| Crystal | Space group | Method | Computed band gap [eV] |
|---|---|---|---|
| Sn3S2Se3Te | Cm | PBE+D3(BJ) | 0.00 |